Simulation summary

crystal & case & method & remark & O 1s binding energy (referenced to the vacuum level of the adsorbate-free surface, calibrated to one measured line) [eV] & ΔE$_B$(O 1s) relative to the substrate line [eV] \\
\hline
hydroxylated monoclinic HfO$_2$(-111) slab carrying 2.3 terminal OH groups, 2.3 bridging OH groups and 2.3 H$_2$O molecules per square nanometer of surface & O atom (bonded to C; accepting 2 H bonds from O) of intact adsorbed hexafluoroacetylacetone (enol), coverage 0.76 per nm² & HSE06 ΔSCF on r2SCAN+rVV10 geometries & its lab check passed, but had no case like this; at best metastable, as a reacted form is lower; a bond of the surface opens & 536.31 & 1.59 \\
(101) face of alpha-cristobalite SiO$_2$ carrying 4.9 hydroxyls per square nanometre as single silanols & surface O atom (bonded to Si, and to V of the adsorbate; 0.3 Å below the adsorbate-free surface's top heavy atom) beside the adsorbed product of the step O-VCl3* + NH3 → O-VCl2(NH2)* + HCl (earlier: VCl4 binds at O-H and loses Cl as HCl), coverage 0.61 per nm² & HSE06 ΔSCF on r2SCAN+rVV10 geometries & its lab check passed, but had no case like this; the product may have lower forms & 537.33 & -0.62 \\